DFT results

Ag3Bi2 (C2/m), in the Ag3In2 lattice by r²SCAN => density of states within about 0.2 eV of the Fermi level 0.375 states/eV per atom
LaLu5IrSe2 (Amm2) by PBEsol => density of states within about 0.2 eV of the Fermi level 0.717 states/eV per atom, shear modulus (Hill average) 32.92 GPa, Young's modulus (Hill average) 84.59 GPa, Poisson's ratio (Hill average) 0.285, longitudinal speed of sound in a polycrystal 3.171 km/s, transverse speed of sound in a polycrystal 1.739 km/s
Hf3Zr3CoSb2 (P-62m) by mBEEF => density of states within about 0.2 eV of the Fermi level 0.748 states/eV per atom
Mn4FePtNi4 (P4mm) by PBEsol+SOC => density of states within about 0.2 eV of the Fermi level 0.788 states/eV per atom, largest spin moment on one atom 3.506 μB, largest orbital moment on one atom, in size 0.080 μB
MnFe2Si3 (Cmmm) by MS-B86bl => density of states within about 0.2 eV of the Fermi level 0.448 states/eV per atom, spin polarisation near the Fermi level -45.27 %, largest spin moment on one atom 1.869 μB
HfPt2Se4Te2 (Cm) by vdW-DF-C09 => density of states within about 0.2 eV of the Fermi level 0.178 states/eV per atom
Ti3VAu2 (Cm) by LDA => density of states within about 0.2 eV of the Fermi level 0.927 states/eV per atom
ZnPb4SeTe4 (Imm2), in the ZnHg4SeTe4 lattice by r²SCAN => density of states within about 0.2 eV of the Fermi level 0.114 states/eV per atom
Cr2NbWN4 (P3m1), +1.6% biaxial strain parallel to (0001), zero out-of-plane strain by r2SCAN+rVV10 => density of states within about 0.2 eV of the Fermi level 0.382 states/eV per atom
scandium phosphide (P63/mmc) by WC => density of states within about 0.2 eV of the Fermi level 0.169 states/eV per atom, mean Fermi velocity 4.815 10⁵ m/s
Pb2SnZnTe4 (P4/mmm), at 2 GPa by r²SCAN => density of states within about 0.2 eV of the Fermi level 0.158 states/eV per atom
Y2NiZn (P4/mmm) by r2SCAN-L => density of states within about 0.2 eV of the Fermi level 0.617 states/eV per atom, mean Fermi velocity 4.300 10⁵ m/s
TiNb6Pb (Amm2), in the TiNb6Ga lattice by SCAN+rVV10 => density of states within about 0.2 eV of the Fermi level 0.944 states/eV per atom
SrPd2SnP (I4mm) by r²SCAN => density of states within about 0.2 eV of the Fermi level 0.419 states/eV per atom
LuCu3P2 (P-3m1) by r2SCAN+rVV10+SOC => density of states within about 0.2 eV of the Fermi level 0.066 states/eV per atom
U2AsN2 (P-3m1) by PBEsol => density of states within about 0.2 eV of the Fermi level 1.696 states/eV per atom, spin polarisation near the Fermi level 62.34 %, shear modulus (Hill average) 88.12 GPa, Young's modulus (Hill average) 220.5 GPa, elastic constant C11 265.6 GPa, elastic constant C12 119.1 GPa
CaAg6Sn2 (P4/mmm) by PBEsol => density of states within about 0.2 eV of the Fermi level 0.301 states/eV per atom, shear modulus (Hill average) 20.17 GPa, Young's modulus (Hill average) 55.62 GPa, elastic constant C11 115.7 GPa, elastic constant C12 31.89 GPa, elastic constant C13 73.66 GPa
PdNi3B2 (Fmm2) by SCAN => density of states within about 0.2 eV of the Fermi level 0.545 states/eV per atom
TaIr2Al3 (P4/mmm) by r²SCAN => density of states within about 0.2 eV of the Fermi level 0.184 states/eV per atom
WFe3Si2 (P4/mmm) by vdW-DF2 => density of states within about 0.2 eV of the Fermi level 0.479 states/eV per atom
La2PdCuO6 (R-3) by PBEsol => density of states within about 0.2 eV of the Fermi level 0.490 states/eV per atom
LuV2 (P6/mmm) by r²SCAN => density of states within about 0.2 eV of the Fermi level 0.900 states/eV per atom, mean Fermi velocity 2.942 10⁵ m/s, shear modulus (Hill average) 48.27 GPa, Young's modulus (Hill average) 126.7 GPa, elastic constant C11 193.5 GPa, elastic constant C12 93.22 GPa
CuAuSn8 (C222), +1.6% biaxial strain parallel to (010), zero out-of-plane strain by PBEsol (remark: doubtful) => density of states within about 0.2 eV of the Fermi level 0.469 states/eV per atom
CoNiCl6 (P-31m), +3% uniaxial strain along [0001], other dimensions held by r2SCAN+rVV10 (remark: doubtful: the average over energy may be far from the value at the Fermi level itself, and can even change the other way) => density of states within about 0.2 eV of the Fermi level 0.481 states/eV per atom